DFT results

Task: estimate the GGA-PBE result for Cd2AlCr3S8 [R-3m].
Answer: isotropic aggregate VP 5.594 km s⁻¹, speed of sound (shear waves, polycrystal) 2.875 km s⁻¹ and θD from elastic constants 355.3 K

Q: What does GGA-PBEsol give for Cs4Sn3PbCl12 [Im-3m]?
A: The V/N is 34.0 Å^3/atom.